Ba2ZnO3 (space group C2/c), element: O, temperature: 1200, vacancies: 2
functional: PET-MAD, by classical dynamics
base-10 logarithm of the oxygen tracer diffusivity D* (or its upper bound) at 1200 K and 2% vacancies on the O sublattice, by MD using a universal MLIP: -7.62 cm²/s
log10 partial ionic conductivity of oxygen at 1200 K with 2% of O sites unoccupied (MD with a universal ML force field, value or upper bound): -2.19 S/cm
Arrhenius barrier E_act for O diffusion at a vacancy fraction of 2% on O sites, by MD with a universal ML force field: 1.05 eV